We ran TPSS on Heusler MnPd2Ge in Fm-3m (+3% biaxial strain in the (001) plane) and found that its density of states within about 0.2 eV of the Fermi level is 0.563 states/eV per atom, its mean Fermi velocity is 4.965 10⁵ m/s, its spin polarisation near the Fermi level is -18.94 % and its largest spin moment on one atom is 3.760 μB.
When SnGeSe2 in P2_1/m, #11 is calculated with SCAN (remark: doubtful), the electron effective mass is 0.22 m_e.
When TaVO4 in P2_1/c, #14 is calculated with RPBE, the formation energy is -2.61 eV/atom.
When IrNi3Ge2Si2 in Pm, #6 is calculated with revPBE, the density of states within about 0.2 eV of the Fermi level is 0.293 states/eV per atom.
When a sheet of LaLuGeI2 is calculated with PBE (remark: doubtful), the electron affinity is 4.22 eV.
When AlV2O4 in Fd-3m (started as Imma) is calculated with WC (remark: not the ground state; doubtful: it includes the strain energy of another functional's geometry), the energy relative to the Fd-3m structure is -0.04 meV/atom.
We ran r2SCAN on zirconium titanate in C2/m, #12 (biaxial ε_∥ = +0.75%, (010) plane) and found that its energy relative to the unstrained cell is 1.563 meV/atom and its mean in-plane stress, positive in tension is 2.465 GPa.
We ran PBEsol on GeSi5 in Imm2, #44 (+3% uniaxial deformation along [001], cell otherwise fixed) and found that its computed band gap is 0.34 eV.
When Al6P5As in P3m1 (on the lattice of Ga6P5As) is calculated with HSE06@PBE, the computed smallest direct gap is 3.010 eV.
We ran MACE-MPA-0 (machine-learned potential) on Nb8AsP7 in C2, #5 and found that its volume is 15.8 Å³/atom.
When Ge2SiC in P-4m2 (-1% biaxial strain in the (100) plane) is calculated with optB86b-vdW, the volume is 16.3 Å³/atom.
We ran LDA on In3GaTe2Se2 in P3m1 (+1.6% biaxial strain in the (0001) plane) and found that its energy relative to the unstrained cell is 3.583 meV/atom and its mean in-plane stress, positive in tension is 1.159 GPa.